- (10-10)-oriented MgCuAs surface [P63mc, #186], 14.2 Å slab: HSEsol calculated band gap 0.00 eV